{"formula": "an O vacancy near the interface of SiO2 on 4H-SiC(11-20)", "case": "0.6 Å into the amorphous SiO2 from interface 2, at a site bonded to 1 C + 1 Si", "xc": "HSE06", "remark": "one site in one model; one charge is only metastable; this method missed its lab check", "ε(+2/+1) − E_VBM, 4H-SiC [eV]": -0.31, "+2/+1 ionization level below the CBM of 4H-SiC [eV]": 3.45, "(+2/+1) charge transition level above the VBM of amorphous SiO2 [eV]": 1.81, "separation between the amorphous SiO2 conduction-band edge and the +2/+1 trap level, EC − Et [eV]": 5.66}